First-principles data

A complex of an In substitutional on Ga and a Mn substitutional on Ga in GaN (charge -1, spin 5/2, about Cs symmetry, nucleus: Ga with 4 N at 1.90 to 1.96 Å, 3.18 Å from the atom with the most spin, mean of 2 alike) was studied in HSE06 hybrid DFT, where its ⁶⁹Ga nuclear quadrupole coupling eQV_zz/h equals -13.2 MHz, its quadrupolar asymmetry parameter ηQ equals 0.24, its local spin population from Voronoi analysis equals 0.010 electrons, its s-projected spin magnetization within the atom's PAW sphere equals 0.002 electrons, its l = 1 component of the spin population in the atom's PAW sphere equals 0.003 electrons and its d-orbital spin population in the atom's PAW sphere equals 0.003 electrons.
Within HSE06 ΔSCF, a C atom (bonded to 3 C at 1.52 to 1.56 Å; 0.5 Å from the defect's centre; 5.7 Å into the 4H-SiC from the interface at the Si face (0001) of 4H-SiC) at a Si vacancy (charge +1; spin moment 1 μB; 5.8 Å into the 4H-SiC from the interface at the Si face (0001) of 4H-SiC) in a stack of 4H-SiC slab with SiO2-covered polar surfaces (remark: atoms' shifts narrowly missed their lab check; one small model of the interface; the mean of any spin-split line; atoms move off their sites) is found to have a C 1s XPS peak shift toward higher binding energy relative to the mean line inside defect-free 4H-SiC of 2.43 eV.
Within HSE06 hybrid DFT, a complex of a N substitutional on O and a N substitutional on O in HfSiO4 (#141) (charge +1, spin 1/2, about C1 symmetry, nucleus: Hf with 7 O at 2.09 to 2.28 Å and 1 N at 2.39 Å, 3.27 Å from the atom with the most spin) (remark: a lower, rearranged state exists; the isotropic part lacks core polarization) is found to have a ¹⁷⁷Hf Fermi contact hyperfine interaction of 42.6 MHz and a ¹⁷⁷Hf anisotropic hyperfine parameter b (A∥ = a + 2b) of 5.19 MHz.
A W substitutional on Al in Ru2Al3 (#139) (lowest-energy inequivalent site, rich limits bounded by the elemental phases or spontaneous vacancy formation, competing compounds not considered) was studied in r2SCAN meta-GGA (remark: not checked against measurements), where its dissolution energy of W from bulk W (Ru-rich) equals -0.35 eV and its dissolution energy of W from bulk W (Al-rich) equals 0.93 eV.
Within HSE06 on r2SCAN geometries, an O atom (bonded to 1 In and 3 Zn; 3.05 Å from the defect) at an O vacancy holding one H (charge +1; as H on metal; the missing O was bonded to 1 In and 2 Zn; nearest metals Zn at 1.8 Å, In at 2.1 Å, Zn at 2.4 Å, Zn at 3.4 Å and Zn at 3.5 Å) in amorphous In-Zn oxide (In:Zn = 1:1) (remark: such values missed their lab check; a learned potential made the glass; the structure isn't a minimum in HSE06) is found to have a C_Q(¹⁷O) of -1.31 MHz.
a regular Al-Sn bond near the interface of an amorphous Al2O3 film on SnO(001) (0.7 Å into the SnO from interface 1, total charge 0, reaction: Al-Sn + HF → Al-F + H-Sn) was studied in HSE06+D3(BJ) (remark: one path at one site in one model; may include a change elsewhere in the stack; not checked against measurements), where its initial-state energy relative to the isolated neutral site and gas-phase HF equals -0.40 eV.
Interstitial B in C (Fd-3m) (net spin 0 μB at charge -1 and 1 μB at charge -2, in a metastable form at charge -1) was studied in HISS (remark: the same atoms are lower as another defect), where its total mass-weighted distortion ΔQ (-1/-2) equals 0.82 amu^½ Å and its largest atomic displacement between the -1 and -2 charge states equals 0.11 angstrom.
Interstitial H in cubic Sc2O3 (Ia-3) (net spin 1 μB at charge 0 and 0 μB at charge -1) was studied in r2SCAN meta-GGA (remark: one charge is never the lowest (negative U); such values missed their lab check), where its photoluminescence linewidth at 0 K for recombination of a conduction-band electron with the defect in charge state 0 equals 0.65 eV.
amorphous indium tin zinc oxide (In:Sn:Zn = 3:1:2 in atomic ratio) with interstitial hydrogen (simulation cell of 145 atoms, sample ID 3) was studied in r2SCAN meta-GGA (remark: a learned potential made the glass; not checked against measurements; the RPA puts such levels lower in energy), where its depth of the (+1/-1) level below the conduction band edge with each charge state at its most stable site and only the hydride counted at -1 equals -1.40 eV.
Within r2SCAN+rVV10, the band of the up-and-down vibration of H bonded to three Ru (2 modes per cell) at the reacting site after the step SiH2Cl* → SiH2* + Cl* (earlier: SiH2Cl2 dissociates at its bond to Cl) on clean Ru(0001) surface (supercell cross-section 1.0 nm²) (remark: such values missed their lab check in r2SCAN+rVV10; two H had left the Si atom beforehand, which the equation doesn't show; the product may have lower forms) is found to have a harmonic freq. (intensity-weighted avg.) of 1173 cm^-1 and a harmonic vibrational frequency upon H-to-D isotopic substitution of 830 cm^-1.
A complex of a Ta substitutional on Hf and an Y substitutional on Zr in HfZrO4 (#7) (polar orthorhombic phase, Hf and Zr in alternate (001) planes, charge 0, atom: Y with 8 O at 2.19 to 3.05 Å, part of the defect) was studied in r2SCAN meta-GGA, where its Y Bader charge q (ground state) equals 2.25 e.
Within r2SCAN meta-GGA, a complex of a Be substitutional on In and a P-on-In antisite in InP (q = 0, point group Cs) (remark: further local modes may be missing) is found to have a mean Be–P distance over 3 neighbors of the defect Be atom in a 64-site cell with one k-point of 2.253 angstrom, a ⟨d(P–P)⟩ over 3 P neighbors of the defect P (64-site cell, single k-point) of 2.293 angstrom and a total spin magnetic moment of 1 μ_B.
A Ga atom (bonded to 5 O; 2.58 Å from the defect) at interstitial H (charge -1; as a hydroxyl; nearest metals Ga at 2.4 Å, Zn at 2.5 Å, Zn at 2.5 Å, Ga at 2.6 Å and Ga at 2.7 Å) in amorphous Ga-Zn mixed oxide with a molar Ga-to-Zn ratio of 5:1 was studied in r2SCAN meta-GGA (remark: not checked against measurements; a learned potential made the glass; metals trap two of the electrons; includes a lasting rearrangement of the glass; without the cell's charged background, about 0.2 eV higher per unit of positive charge; with the core hole its sign may differ), where its Ga 1s binding energy shift in the initial-state approximation, relative to the Ga mean in the pristine film equals 0.01 eV and its initial-state Ga 1s core-level binding energy shift relative to the same atom in the defect-free structure equals -0.09 eV.
Within r2SCAN meta-GGA, a self-supporting film (orientation (010), thickness 4.96 nm) of TiSi2 (#63) (36-atomic-layer slab, Si-terminated on both sides, unrelaxed spacing of 1.99 Å to the subsurface Ti layer, T = 300 K, transport along [100], projected onto atomic spheres) is found to have a relative contribution of atomic layer 13 from the top (silicon) to the ballistic conductance of 0.4 %, a relative contribution of atomic layer 14 from the top (silicon) to the ballistic conductance of 0.4 %, a relative contribution of atomic layer 15 from the top (titanium) to the ballistic conductance of 4.9 %, a relative contribution of atomic layer 16 from the top (silicon) to the ballistic conductance of 1.1 %, a relative contribution of atomic layer 17 from the top (titanium) to the ballistic conductance of 5.0 % and a relative contribution of atomic layer 18 from the top (silicon) to the ballistic conductance of 0.4 %.
An O atom (bonded to 3 In and 1 Ga; 3.67 Å from the defect) at an O vacancy (charge 0; the missing O was bonded to 1 In and 2 Ga; nearest metals In at 1.8 Å, Ga at 1.8 Å, Ga at 2.7 Å, Ga at 3.0 Å and In at 3.6 Å) in amorphous In-Ga mixed oxide with a molar In-to-Ga ratio of 2:1 was studied in LAK on r2SCAN geometries (remark: such values missed their lab check; a learned potential made the glass; the structure isn't a minimum in HSE06; it may ionize in a larger cell), where its C_Q(¹⁷O) equals -2.33 MHz.
Within RPBE on r2SCAN geometries, Ga solute in ZrSi2 (#63) (rich limits from the elemental reference phases or the onset of spontaneous vacancy formation, neglecting secondary compound phases) (remark: the same calculation in r2SCAN missed its lab check) is found to have a Q (V_Si mechanism, equilibrium, Zr-rich, from the most stable site) of 1.22 eV and an activation energy for Si-vacancy-mediated diffusion at equilibrium under Si-rich conditions, referenced to the most stable site of 2.05 eV.
Within HSE06 at r2SCAN's lattice, a complex of an O substitutional on C and a Ti substitutional on Si in 4H-SiC (4H, q = -1, Cs symmetry) is found to have a ⟨d(O–Si)⟩ over 2 Si neighbors of the defect O of 1.686 angstrom.
a Si dangling bond (backed by three Si) near the interface of HfO2 on Si(001) (0.7 Å into the Si from interface 2, the lower (001) face of Si against HfO2, total charge -1, reaction: Si-H + H in a bond of the channel → bare Si + H2) was studied in HISS (remark: one path at one site in one model; the atom ends bonded to another, not bare; only one step of a longer route, starting from an intermediate; the products have a lower arrangement; the same calculation in HSE06 missed its lab check), where its energy of the final state relative to the neutral dangling bond alone, H2 in the gas and an electron at the conduction edge of Si equals -0.79 eV.
Within r2SCAN+rVV10, tetragonal (P42/nmc) ZrO2 with Ge on 3.12% of the cation sites and Sn on 3.12% of the cation sites (stress-free, one quasi-random Zr30GeSnO64 cell) (remark: this method missed its lab check) is found to have a mean strain-clamped static permittivity, electronic plus ionic of 44.1, a lowest eigenvalue of the clamped static dielectric tensor of 18.7, an intermediate principal value of the clamped static dielectric tensor of 55.5 and a greatest principal value of the static relative permittivity tensor at zero strain change of 58.0.
near-interface oxygen vacancy in a-La2O3/a-HfO2 (within a-La2O3, 3.5 Å beyond interface 1, first shell of 4 La) was studied in HISS (remark: one site in one model; a metastable level in HSE06; the glass itself may hold the carrier; the defect moves or rebonds away from this site; includes a wider rearrangement of the stack; not converged with the cell's size; a lower structure may be missing; the same calculation in HSE06 missed its lab check), where its defect level (+2/+1) above EV of a-La2O3 equals 4.89 eV.
a bilayer of GaSe-type GaInSe2 (Se-Ga-In-Se from the bottom) on GaSe-type GaInSe2 (Se-In-Ga-Se from the bottom) sliding from AbbA BccB to AbbA CaaC stacking (site order: bottom to top, uppercase = anion) was studied in optB86b-vdW (remark: not checked against measurements; sensitive to the choice of valence shells), where its binding energy between the layers equals 18.63 meV/Å², its potential energy barrier for sliding one layer over the other equals 18.36 meV per unit cell, its barrier height per unit area along the sliding path equals 1.399 meV/Å² and its max. interlayer shear stress equals 314 MPa.
Within r2SCAN on HSE06 geometries, a complex of a Hf substitutional on Al and a Zr substitutional on Al in AlN (charge +1, spin 1/2, about C1 symmetry, nucleus: N with 3 Al at 1.87 to 1.89 Å and 1 Zr at 2.10 Å, 2.1 Å from the atom with the most spin) (remark: in a test radical the isotropic part was over 25% off the all-electron value) is found to have an isotropic part of the nitrogen-14 hyperfine tensor of 10.3 MHz and a ¹⁴N dipolar HFCC A_dip (A∥ = A_iso + 2A_dip) of 2.04 MHz.
Ge–Si bond cleavage in Ge(SiH3)3-SiH3 (a cluster model of SiGe) by aqueous F⁻ in the presence of NH4⁺ (3 extra explicit H2O, [preassociated etchant] = 1 M, direct route, no adduct) was studied in ωB97M-V/SMD//B3LYP-D4 (remark: this method missed its lab check), where its electronic complexation energy (reactant complex minus separated reactants) equals -25.5 kJ mol⁻¹, its electronic energy of the first transition state relative to the separated reactants (Ge-F forms, Ge-O forms and Ge-Si breaks) equals 137.1 kJ/mol, its ΔE_elec of the intermediate (bond ruptured, new substituent on the central atom) relative to infinitely separated reactants equals 127.7 kJ mol⁻¹, its Eel(TS2, H transfer) − Eel(separated reactants) equals 154.0 kJ mol⁻¹ and its electronic energy of the product complex relative to the isolated reactants equals 16.7 kJ mol⁻¹.
Within rev-vdW-DF2, an adsorbed atomic F layer on the Mo(111) face (F at a coverage of 5.8 × 10¹⁸ atoms m⁻²) (remark: this method missed its lab check on pure metals; metastable, as a structure with another adatom moved lies lower) is found to have an average F adsorption energy referenced to gaseous HF less half a H2 molecule, negative if exothermic of -1.58 eV.